According to DFT-PBEsol, Ba2ZrPbO6 in Fm-3m (+2% biaxial strain in the (111) plane, other dimensions held) has a strain energy of 11.10 meV/atom and a mean in-plane stress σ_∥ (positive = tensile) of 6.002 GPa.
According to DFT (LDA), Cd2STe in R3m (remark: without LO-TO splitting) has a highest-frequency Γ mode without LO–TO splitting of 266 cm⁻¹.
According to DFT-PBE, lithium manganese dioxide (LiMnO2) in P2/c (at 2 GPa) has a distance from Li to its farthest first-shell neighbor of 2.314 angstrom and a relative volume variation of -2.120 %.
At the PW91 level, MgSnH3 in Cmcm shows an electronic density of states near the Fermi level (within about 0.2 eV) of 0.170 states/eV per atom.